Computed values

When rhombohedral Ca₅RhSm₂ in R3̄m (wavelength: 633, thickness: 10) is calculated with PBEsol, from the optical spectrum, the intraband plasma frequency is 2.83 eV.
When hcp Xe in P63/mmc is calculated with HSE06, the calculated lowest direct bandgap is 7.40 eV and the calculated band gap including spin-orbit coupling is 6.93 eV. In the lab, Xe (solid) shows a band gap of 9.3 eV (direct). In the lab, Xe (solid, Fm-3m) shows a band gap of 9.28 eV (exciton absorption spectrum).
We ran PBEsol on monoclinic C₅S₇Sc₁₂ in C2/m and found that its ρ(300 K) is 23.0 micro-ohm cm.
We ran r2SCAN on orthorhombic As₂GaLiZn in Fdd2 and found that its calculated lowest direct bandgap is 0.94 eV and its calculated band gap including spin-orbit coupling is 0.84 eV.
We ran r2SCAN on tetragonal Al₃Ge₂ReRu₂ in P4mm and found that its calculated bandgap energy is 0.00 eV.
We ran HSE06 on Ag2Be6GaAlO10 in Pm and found that its calculated bandgap energy is 3.52 eV.
When triclinic Lu₄O₁₂Ti₃ in P1 is calculated with r2SCAN, the heat of formation is -3.64 eV per atom.
We ran r2SCAN on tetragonal S₂Si in I4̄2d (temperature: 300) and found that its r2SCAN BTE lattice thermal conductivity along c at 300 K is 16.58 W m-1 K-1.
When triclinic Mg₅N₈Ta₂Zr in P1 is calculated with r2SCAN, the mean atomic volume is 10.7 Å³/atom.
We ran r²SCAN+rVV10 on orthorhombic CdN₂Si in Pna2₁ and found that its net magnetization is 0.00 Bohr magnetons per atom.
When the (211̄) monoclinic Be₇HgTe₁₀Zn₂ surface in C2 is calculated with r²SCAN+rVV10, the surface energy is 0.49 J/m^2.
When rhombohedral Al₃BiIn₂Sb₄ in R3m is calculated with a fit to the RPA's screening (on r²SCAN's bands), the inverse range of the dielectric screening is 1.12 Å⁻¹.
We ran r²SCAN+U on hexagonal AgBa₅O₁₂V₃ in P6₃/m and found that its calculated lowest direct bandgap is 1.29 eV and its calculated band gap including spin-orbit coupling is 1.23 eV.
We ran r2SCAN on trigonal Sb₅Te₄ in P3̄m1 and found that its root-mean-square band velocity at EF is 7.97 10⁵ m/s, its plasma energy along the a direction is 5.21 eV, its plasma frequency ωp along b is 5.21 eV and its c-axis plasma energy ħω_p is 3.66 eV.
We ran PBEsol on Pt4PbGe6P6 in R-3 and found that its shear modulus of elasticity is 73 GPa and its E is 186 GPa.
When tetragonal Ba₄NiO₅ in P4/nmm is calculated with r2SCAN (remark: without LO-TO splitting), the top zone-centre optical mode is 505 cm-1.
When Hf4TiAl3C7 in P3m1 is calculated with r2SCAN, the mean atomic volume is 11.8 Å³/atom.
We ran r²SCAN+U on paramelaconite (Cu₄O₃) (remark: without scattering by spins) and found that its lattice thermal conductivity along the a axis at 300 K from the Boltzmann transport equation with r2SCAN+U is 16.98 W m-1 K-1, its lattice thermal conductivity along the b axis at 300 K (BTE, r2SCAN+U) is 16.98 W m-1 K-1, its c-axis lattice thermal conductivity at 300 K from the Boltzmann transport equation with r2SCAN+U is 12.51 W m-1 K-1, its lattice thermal conductivity along the most conductive direction at 300 K (BTE, r2SCAN+U) is 16.98 W m-1 K-1 and its directionally averaged isotopically pure lattice thermal conductivity κ_lat at 300 K from the Boltzmann transport equation with r²SCAN+U is 15.98 W m-1 K-1.
When the (101̄1) rhombohedral Ni₁₃O₁₄ surface in R3̄ is calculated with r2SCAN, the workfunction is 5.06 eV.
When rhombohedral F₆MgMn₂ in R3 is calculated with r²SCAN+U, the volumetric mass density is 3.39 g/cm³ and the energy above the convex hull of competing phases is 69 meV atom⁻¹.
When the (120) tetragonal Be₄HgTe₅ surface in I4̄ is calculated with r2SCAN, the ionisation energy is 5.49 eV.
When CGaNb₂ MAX phase in P6₃/mmc is calculated with r2SCAN, the incompressibility is 188 GPa.
We ran r2SCAN on Mg3W2Mo3N10 in Cmcm (remark: the magnetic order is undecided) and found that its net magnetization is 0.05 Bohr magnetons per atom.
When Mg3N2 in P-3m1 is calculated with HSE06, the net magnetization is 0.00 Bohr magnetons per atom.